Compound, Space group, Case, Functional, Substitution energy [eV]
Y2Pd4CuGa3, C222, "Ag-for-Pd substitution (site 2 of 3), substituted fraction x = 1/12", MACE-MPA-0 (machine-learned potential), 1.13